With rev-vdW-DF2//r2SCAN+rVV10, we obtain for a neutral Bi atom on As's site in clean GaAs (111)B substrate with the (2×2) surface structure (1.66 nm² simulation cell) (remark: r2SCAN+rVV10 missed its lab check) an energy change on moving the substituent from the fifth atomic layer to an adatom's place (negative if favourable) of -1.16 eV, a segregation energy from the fifth atomic layer to a top-layer site that bears an adatom (negative if favourable) of -0.26 eV, a ΔE_seg, 5th atomic layer → threefold outermost-layer site (< 0 if favourable) of -0.61 eV and a segregation energy E_seg in the third atomic layer relative to the fifth (negative if favourable) of -0.06 eV.
Calculations on a neutral N atom on As's site in clean GaAs(111)B-2×2 (1.66 nm² cell) with ωB97M-V//r2SCAN+rVV10 (remark: r2SCAN+rVV10 missed its lab check) yield an energy change on moving the substituent from the fifth atomic layer to an adatom's place (negative if favourable) of 0.50 eV, a segregation energy from the fifth atomic layer to a top-layer site that bears an adatom (negative if favourable) of 0.07 eV, a ΔE_seg, 5th atomic layer → threefold outermost-layer site (< 0 if favourable) of -0.17 eV and a segregation energy E_seg in the third atomic layer relative to the fifth (negative if favourable) of -0.49 eV.